In₄Sb₃N in #215 / DFT-HSE06 / average DOS within approximately ±0.4 eV of the Fermi level 0.273 states/eV per atom